DFT results

r2SCAN run on NaSi2O4(OH)·H2O (Fdd2) (remark: signs depend on the cell's orientation) finished: piezoelectric matrix element d15 (strain-charge form) = 2.1 pC/N, piezoelectric matrix element d24 (strain-charge form) = -1.9 pC/N, piezoelectric matrix element d31 (strain-charge form) = -1.3 pC/N, piezoelectric matrix element d32 (strain-charge form) = 0.9 pC/N, piezoelectric matrix element d33 (strain-charge form) = -2.9 pC/N
r2SCAN run on Bi2La4O9 (No. 1) (remark: signs depend on the cell's orientation) finished: piezoelectric matrix element d11 (strain-charge form) = -8.0 pC/N, piezoelectric matrix element d12 (strain-charge form) = -6.3 pC/N, piezoelectric matrix element d13 (strain-charge form) = 1.0 pC/N, piezoelectric matrix element d14 (strain-charge form) = 26.2 pC/N, piezoelectric matrix element d15 (strain-charge form) = -9.2 pC/N, piezoelectric matrix element d16 (strain-charge form) = 9.6 pC/N
r2SCAN run on ordered Hf0.875Ti0.125O2 (No. 1) (remark: signs depend on the cell's orientation) finished: piezoelectric matrix element d31 (strain-charge form) = 0.4 pC/N, piezoelectric matrix element d32 (strain-charge form) = 0.5 pC/N, piezoelectric matrix element d33 (strain-charge form) = 2.0 pC/N, piezoelectric matrix element d34 (strain-charge form) = 11.1 pC/N, piezoelectric matrix element d35 (strain-charge form) = -5.4 pC/N, piezoelectric matrix element d36 (strain-charge form) = -1.1 pC/N
r2SCAN run on CrMg3N4 (No. 31) (remark: signs depend on the cell's orientation) finished: piezoelectric matrix element d15 (strain-charge form) = 3.1 pC/N, piezoelectric matrix element d24 (strain-charge form) = 5.4 pC/N, piezoelectric matrix element d31 (strain-charge form) = 6.4 pC/N, piezoelectric matrix element d32 (strain-charge form) = 4.7 pC/N, piezoelectric matrix element d33 (strain-charge form) = -13.1 pC/N
r2SCAN run on CaAu2F8 (I422) (remark: signs depend on the cell's orientation) finished: piezoelectric matrix element d14 (strain-charge form) = -0.4 pC/N
r²SCAN+rVV10 and r²SCAN run on MgGa2Te2Se2 (P1) (remark: signs depend on the cell's orientation) finished: piezoelectric matrix element d31 (strain-charge form) = -0.7 pC/N, piezoelectric matrix element d32 (strain-charge form) = 0.8 pC/N, piezoelectric matrix element d33 (strain-charge form) = 0.1 pC/N, piezoelectric matrix element d34 (strain-charge form) = 2.1 pC/N, piezoelectric matrix element d35 (strain-charge form) = 0.6 pC/N, piezoelectric matrix element d36 (strain-charge form) = -6.2 pC/N
r²SCAN+rVV10 and PBEsol+U run on Ag2MnGeSe4 (Pmn21) (remark: signs depend on the cell's orientation) finished: piezoelectric matrix element d15 (strain-charge form) = 5.2 pC/N, piezoelectric matrix element d24 (strain-charge form) = 12.7 pC/N, piezoelectric matrix element d31 (strain-charge form) = 2.9 pC/N, piezoelectric matrix element d32 (strain-charge form) = 4.3 pC/N, piezoelectric matrix element d33 (strain-charge form) = -6.8 pC/N
r²SCAN and HSE06 run on AlGd3NiS7 (No. 173) (remark: signs depend on the cell's orientation) finished: piezoelectric matrix element d14 (strain-charge form) = -0.3 pC/N, piezoelectric matrix element d15 (strain-charge form) = 2.8 pC/N, piezoelectric matrix element d31 (strain-charge form) = 4.0 pC/N, piezoelectric matrix element d33 (strain-charge form) = -12.1 pC/N
r²SCAN+rVV10 and r²SCAN run on BaCu2GeSe4 (No. 152) (remark: signs depend on the cell's orientation) finished: piezoelectric matrix element d11 (strain-charge form) = 0.7 pC/N, piezoelectric matrix element d14 (strain-charge form) = -0.9 pC/N
r2SCAN run on Ca2O9P2Ti (No. 9) (remark: signs depend on the cell's orientation) finished: piezoelectric matrix element d11 (strain-charge form) = -0.9 pC/N, piezoelectric matrix element d12 (strain-charge form) = 2.0 pC/N, piezoelectric matrix element d13 (strain-charge form) = -6.0 pC/N, piezoelectric matrix element d15 (strain-charge form) = -5.3 pC/N, piezoelectric matrix element d24 (strain-charge form) = -1.5 pC/N, piezoelectric matrix element d26 (strain-charge form) = 3.5 pC/N
r2SCAN run on Ca3(BH4)3(BO3) (Cmc21) (remark: signs depend on the cell's orientation) finished: piezoelectric matrix element d15 (strain-charge form) = -5.9 pC/N, piezoelectric matrix element d24 (strain-charge form) = 7.4 pC/N, piezoelectric matrix element d31 (strain-charge form) = 0.6 pC/N, piezoelectric matrix element d32 (strain-charge form) = 1.9 pC/N, piezoelectric matrix element d33 (strain-charge form) = -1.4 pC/N
r2SCAN run on O3YZr (No. 5) (remark: signs depend on the cell's orientation) finished: piezoelectric matrix element d14 (strain-charge form) = 0.9 pC/N, piezoelectric matrix element d16 (strain-charge form) = 1.6 pC/N, piezoelectric matrix element d21 (strain-charge form) = -0.1 pC/N, piezoelectric matrix element d22 (strain-charge form) = 0.7 pC/N, piezoelectric matrix element d23 (strain-charge form) = 0.8 pC/N, piezoelectric matrix element d25 (strain-charge form) = 1.9 pC/N
r2SCAN run on MgZrWO6 (P42nm) (remark: signs depend on the cell's orientation) finished: piezoelectric matrix element d15 (strain-charge form) = -3.7 pC/N, piezoelectric matrix element d31 (strain-charge form) = -0.2 pC/N, piezoelectric matrix element d33 (strain-charge form) = -0.6 pC/N
r²SCAN+rVV10 and r²SCAN run on ordered Hg0.5Cd0.5S (No. 31) (remark: signs depend on the cell's orientation) finished: piezoelectric matrix element d15 (strain-charge form) = 25.0 pC/N, piezoelectric matrix element d24 (strain-charge form) = 23.5 pC/N, piezoelectric matrix element d31 (strain-charge form) = 8.5 pC/N, piezoelectric matrix element d32 (strain-charge form) = 7.1 pC/N, piezoelectric matrix element d33 (strain-charge form) = -14.6 pC/N
r2SCAN run on monoclinic Bi4O12Ti3 (remark: signs depend on the cell's orientation) finished: piezoelectric matrix element d31 (strain-charge form) = 4.8 pC/N, piezoelectric matrix element d32 (strain-charge form) = -17.5 pC/N, piezoelectric matrix element d33 (strain-charge form) = -33.2 pC/N, piezoelectric matrix element d35 (strain-charge form) = 4.6 pC/N
r2SCAN run on BiLaO3 (No. 161) (remark: signs depend on the cell's orientation) finished: piezoelectric matrix element d15 (strain-charge form) = -92.0 pC/N, piezoelectric matrix element d22 (strain-charge form) = -63.7 pC/N, piezoelectric matrix element d31 (strain-charge form) = -13.1 pC/N, piezoelectric matrix element d33 (strain-charge form) = 4.5 pC/N
r²SCAN+rVV10 and r²SCAN run on AgCd2GaSe4 (No. 121) (remark: signs depend on the cell's orientation) finished: piezoelectric matrix element d14 (strain-charge form) = -11.6 pC/N, piezoelectric matrix element d36 (strain-charge form) = -5.5 pC/N
r2SCAN run on Ba3Ho4O9 (No. 155) (remark: signs depend on the cell's orientation) finished: piezoelectric matrix element d11 (strain-charge form) = -0.3 pC/N, piezoelectric matrix element d14 (strain-charge form) = 4.3 pC/N
r2SCAN run on Cu4CdZnSn2S8 (P-42m) (remark: signs depend on the cell's orientation) finished: piezoelectric matrix element d14 (strain-charge form) = 7.1 pC/N, piezoelectric matrix element d36 (strain-charge form) = 3.1 pC/N
r2SCAN run on BaZrGe3O9 (P-6c2) (remark: signs depend on the cell's orientation) finished: piezoelectric matrix element d22 (strain-charge form) = 0.6 pC/N
r2SCAN run on LiGaS2 (Pna21) (remark: signs depend on the cell's orientation) finished: piezoelectric matrix element d15 (strain-charge form) = -7.3 pC/N, piezoelectric matrix element d24 (strain-charge form) = -3.6 pC/N, piezoelectric matrix element d31 (strain-charge form) = -1.1 pC/N, piezoelectric matrix element d32 (strain-charge form) = -3.4 pC/N, piezoelectric matrix element d33 (strain-charge form) = 3.9 pC/N
r²SCAN+rVV10 and r²SCAN run on GaInTe3 (No. 9) (remark: signs depend on the cell's orientation) finished: piezoelectric matrix element d11 (strain-charge form) = -4.4 pC/N, piezoelectric matrix element d12 (strain-charge form) = 3.0 pC/N, piezoelectric matrix element d13 (strain-charge form) = 1.0 pC/N, piezoelectric matrix element d15 (strain-charge form) = -3.4 pC/N, piezoelectric matrix element d24 (strain-charge form) = 9.6 pC/N, piezoelectric matrix element d26 (strain-charge form) = 7.5 pC/N
r2SCAN run on Ba2F5O8Si2Y3 (No. 32) (remark: signs depend on the cell's orientation) finished: piezoelectric matrix element d15 (strain-charge form) = 6.0 pC/N, piezoelectric matrix element d24 (strain-charge form) = 3.5 pC/N, piezoelectric matrix element d31 (strain-charge form) = -1.0 pC/N, piezoelectric matrix element d32 (strain-charge form) = -4.5 pC/N, piezoelectric matrix element d33 (strain-charge form) = 8.7 pC/N
r²SCAN+rVV10 and r²SCAN run on Ag3S4V (No. 215) (remark: signs depend on the cell's orientation) finished: piezoelectric matrix element d14 (strain-charge form) = -12.1 pC/N